First-principles data

[LAK on r2SCAN geometries] amorphous InGaZnO4 with a low mass density of 5.53 g cm⁻³, Zn atom (bonded to 5 O; 2.37 Å from the defect) at interstitial H (charge +1; as a hydroxyl; nearest metals Zn at 2.3 Å, Zn at 2.4 Å, In at 2.5 Å, Ga at 2.7 Å and Ga at 3.4 Å) (remark: such values missed their lab check; a learned potential made the glass): quadrupole coupling C_Q of ⁶⁷Zn = 14.0 MHz